Calculated properties

According to HSE06, a Si dopant on a Hf site adjacent to an O vacancy in ordered Hf0.5Zr0.5O2 in Pc, #7 (polar orthorhombic phase, Hf and Zr in alternate (001) planes, charge -1, spin 1/2, on the O site with 2 Hf and 1 Zr at a mean 2.11 Å, about C1 symmetry, nucleus: Zr with 7 O at 2.09 to 2.29 Å, 3.12 Å from the atom with the most spin) (remark: the isotropic part is numerically unsure by about 3 MHz; the isotropic part lacks core polarization) has an A(⁹¹Zr) principal value (smallest in magnitude) of 6.21 MHz, a zirconium-91 principal hyperfine coupling (intermediate in magnitude) of 16.0 MHz and a largest-magnitude principal value of the ⁹¹Zr hyperfine tensor of 19.9 MHz.

According to HSE06, Cl on O's site next to Sc on Zr's site in monoclinic ZrO2 in P21/c (charge -1, spin 1/2, on the O site with 3 Zr at a mean 2.09 Å, about C1 symmetry, nucleus: Zr with 7 O at 2.05 to 2.30 Å, 5.6 Å from the atom with the most spin) (remark: hardly checked against measurements for such a metal; much of the isotropic part may be the PAW potential's error; the isotropic part is numerically unsure by about 3 MHz; the orbital term is left out, and may be large; the isotropic part lacks core polarization) has an A(⁹¹Zr) principal value (smallest in magnitude) of -4.91 MHz, a zirconium-91 principal hyperfine coupling (intermediate in magnitude) of -5.75 MHz and a largest-magnitude principal value of the ⁹¹Zr hyperfine tensor of -6.11 MHz.